Calculated properties

1. TaMoS2Te2 (#6): DFT-r2SCAN average DOS within approximately ±0.4 eV of the Fermi level 0.540 states/eV per atom
2. γ-TiAl (P4/mmm), Gd substituting for Ti, 1 in 16: PBEsol+U average DOS within approximately ±0.4 eV of the Fermi level 0.898 states/eV per atom, spin polarization near the Fermi level -0.39 %, total spin moment per cell 7.597 Bohr magnetons, largest local magnetic moment (spin contribution) 7.032 Bohr magnetons
3. Ba4Zn2PNAs2 (#6): DFT-PBEsol hole eff. mass (directional harmonic avg.) 0.251 m₀, G_VRH 19.01 GPa, Hill-averaged Young's modulus 49.22 GPa, highest Γ-point phonon frequency of the simulation cell 545.3 cm⁻¹, excess enthalpy over a mechanical mixture of P21/m Ba2ZnNAs and P21/m Ba2ZnPAs 15.66 meV per atom, polycrystalline Poisson's ratio ν (Hill average) 0.295
4. Au4Si (#20): HSE12s average DOS within approximately ±0.2 eV of the Fermi level 0.086 states/eV per atom
5. NaBGeO4 (#82), (100) facet, 9.6 Å thick film: DFT-HSE06 IP 7.43 eV
6. CsNaCdO2 (#15): SCAN+rVV10 ΔHf -1.39 eV per atom
7. CoCu6Al (#166): SevenNet-l3i5 (machine-learned potential) cell volume per atom 12.1 Å³ per atom
8. SrAu4Zn6 (P-6m2), neutral Zn-on-Au antisite (8-fold site), 33-atom cell: PBEsol+D3(BJ) average DOS within approximately ±0.4 eV of the Fermi level 0.369 states/eV per atom
9. YSc3Sb4 (Cmmm): DFT-HSE06 average DOS within approximately ±0.4 eV of the Fermi level 0.108 states/eV per atom
10. CdZn4Se4Te (#119), (100) facet, 4.1 Å thick film: DFT-HSE06 IP 6.00 eV
11. Cr2B (I4/mcm), Sb substituting for Cr, 1 in 16: DFT-PBEsol average DOS within approximately ±0.4 eV of the Fermi level 0.799 states/eV per atom
12. Hf2CN (#129), (100) facet, 4.8 Å thick film: PET-OMAD-S (machine-learned potential) surface energy 3.51 J/m2